DFT results

Calculations on a Zn atom (bonded to 4 O; 3.53 Å from the defect) at an O vacancy holding two H (charge 0; as two H on metals; the missing O was bonded to 4 In; nearest metals In at 2.2 Å, In at 2.3 Å, In at 2.4 Å, In at 2.8 Å and Zn at 3.0 Å) in amorphous In-Ga-Zn oxide (In:Ga:Zn = 2:1:3) with r2SCAN (remark: such values missed their lab check; a learned potential made the glass) yield a quadrupole coupling C_Q of ⁶⁷Zn of 10.2 MHz and a field-gradient asymmetry η of 0.66.